Computed values

Mo6IrAu (Pm-3, no. 200), Li_Au, site fraction 1/4
functional: SevenNet-l3i5 (machine-learned potential)
substitution energy E_sub: 0.59 eV

Si5Ge2CSn2 (Imm2, no. 44)
functional: DFT (r2SCAN)
remark: doubtful: it includes the strain energy of another functional's geometry
enthalpy of mixing ΔH_mix from the Imm2 end members Si5Ge3Sn2 and Si5C3Sn2: -3.022 meV atom⁻¹

Ca3GaAl2Sb (Imm2, no. 44), (100) slab, d_slab = 10.8 Å
functional: DFT-PBE
specific surface energy: 0.72 J/m2

Cd3ZnSe2Te2 (Cm, no. 8), (010) slab, d_slab = 4.4 Å
functional: PW91
ionisation energy: 5.58 eV

lithium oxide (Fm-3m, no. 225), (111) slab, d_slab = 15.9 Å
functional: DFT-PBEsol
specific surface energy: 0.61 J/m2

wurtzite CdS (P63mc), (10-10) surface, 7.2 Å film
functional: PBE0@PBE
ionisation energy: 6.93 eV
experimental value: CdS (P63mc): ionisation energy = 7.21 eV

Si2CGe (P3m1, no. 156), V_Si× (site 2 of 4), 32-atom host supercell, chemical potentials taken from the elemental phases
functional: MACE-MPA-0 (machine-learned potential)
E_form: 0.03 eV

NaLiHg (P-6m2, no. 187), Ag_Li, site fraction 1/12
functional: PBE+D3(BJ)
remark: doubtful: it includes the strain energy of another functional's geometry
substitution energy E_sub: 0.20 eV

SiGe2N4 (P21/m, no. 11), V_N× (site 3 of 4), 28-atom host supercell, chemical potentials taken from the elemental phases
functional: MACE-MPA-0 (machine-learned potential)
E_form: 3.53 eV

HfZr (P-6m2), (11-20) surface, 16.1 Å film
functional: r²SCAN+rVV10
near-Fermi-level density of states (DOS, window half-width ≈ 0.2 eV): 0.732 states/eV per atom

MgZnO2 (Pmn21, no. 31), Cu_Zn, site fraction 1/8
functional: DFT-PBE
net μ_spin per cell: 1 Bohr magnetons
largest local spin magnetic moment μ_spin: 0.595 Bohr magnetons

Ag2ClBr (P3m1, no. 156), Ni_Ag (next to 1 Br and 3 Cl), site fraction 1/18
functional: DFT-PBEsol
substitution energy E_sub: 1.14 eV